{"formula": "ordered Sb2S1.5Se1.5", "case": "nanosheet, +1% biaxial strain in its plane", "xc": "DFT (PBEsol)", "remark": "doubtful", "CBM depth below vacuum [eV]": 4.62}
{"formula": "ScAlIn2N4", "sg": "P2/m", "xc": "DFT (PBE)", "theoretical energy band gap [eV]": 0.76}
{"formula": "ordered Ba0.5Sr0.5Zr0.5Ti0.5O3", "sg": "P42/m", "xc": "rigid-ion Morse (force field)", "remark": "doubtful", "Voigt–Reuss–Hill shear modulus [GPa]": 89.17, "Hill-averaged Young's modulus [GPa]": 227.9, "highest Γ-point phonon frequency of the simulation cell [cm⁻¹]": 891.4, "relative energy E_rel (reference: I-4 ordering) [meV/atom]": -2.134, "Poisson's ratio (Hill)": 0.278, "speed of sound (longitudinal, polycrystalline) [km s⁻¹]": 7.139}
{"formula": "Pb2SiN2Cl2", "sg": "C2/m", "case": "at 2 GPa", "xc": "DFT (PBE)", "mean atomic volume [Å³/atom]": 20.7}
{"formula": "zinc-blende CdS", "sg": "F-43m", "lab value": "band gap 2.42 eV (sphalerite, 298 K)", "xc": "GW (G₀W₀@PBEsol)", "theoretical minimum direct band gap [eV]": 1.877}
{"formula": "ZrSi2O6", "sg": "C222", "case": "+3.6% biaxial strain in the (001) plane", "xc": "DFT (r2SCAN)", "mean atomic volume [Å³/atom]": 17.4}
{"formula": "ordered Sc2S1.5Se1.5", "case": "nanosheet", "xc": "DFT (PBEsol)", "CBM depth below vacuum [eV]": 5.04}
{"formula": "Ru3Co2Ga5", "sg": "R-3m", "case": "+3% biaxial strain in the (0001) plane, other dimensions held", "xc": "DFT (r2SCAN)", "remark": "doubtful", "electronic DOS in a window of about ±0.2 eV centered on the Fermi energy [states/eV per atom]": 0.550}
{"formula": "ordered Zn0.5Cd0.5O", "sg": "P4/mmm", "xc": "DFT (PBE)", "remark": "doubtful", "electronic DOS in a window of about ±0.2 eV centered on the Fermi energy [states/eV per atom]": 0.043}
{"formula": "TaYLa2O7", "sg": "Cmmm", "case": "at 7.5 GPa", "xc": "DFT (PBEsol)", "theoretical energy band gap [eV]": 3.04}
{"formula": "SnVLi7", "sg": "Cmmm", "xc": "DFT (PBE)", "total magnetic moment per atom [Bohr magnetons per atom]": 0.00}
{"formula": "MoTiSe4", "sg": "P-6m2", "case": "at 6 GPa", "xc": "rev-vdW-DF2", "unit-cell edge length a [Å]": 3.312, "c-axis lattice parameter [Å]": 12.07, "density [g cm⁻³]": 6.660, "mean nearest-neighbour distance [Å]": 2.520, "⟨d⟩ from the Se site to its 3 NNs [Å]": 2.520}
{"formula": "rock-salt NbC", "sg": "Fm-3m", "lab value": "shear modulus 188 GPa (B1, 300 K), Young's modulus 580 GPa, C11 620 GPa (rock salt, single crystal), C12 200 GPa (rock salt, single crystal)", "xc": "DFT (PBE)", "electronic DOS in a window of about ±0.2 eV centered on the Fermi energy [states/eV per atom]": 0.373, "mean Fermi speed [10⁵ m/s]": 8.007, "Voigt–Reuss–Hill shear modulus [GPa]": 201.3, "Hill-averaged Young's modulus [GPa]": 494.0, "elastic stiffness c11 [GPa]": 661.6, "elastic stiffness c12 [GPa]": 121.9}
{"formula": "FeCuCa2O4", "sg": "P4/mmm", "xc": "RPBE", "remark": "doubtful: it includes the strain energy of another functional's geometry", "formation energy from the elements [eV atom⁻¹]": -1.76}
{"formula": "InMn4BaO7", "sg": "Cmc21", "xc": "DFT (r2SCAN)", "largest atomic spin magnetic moment [μB]": 4.300}
{"formula": "ordered In0.75Ga0.25P0.25Sb0.5As0.25", "sg": "Pmm2", "case": "-2% uniaxial strain along [001]", "xc": "PET-OMat-S (machine-learned potential)", "minimum optical phonon frequency ω_min at the Γ point (imaginary modes negative) [cm⁻¹]": 43.59}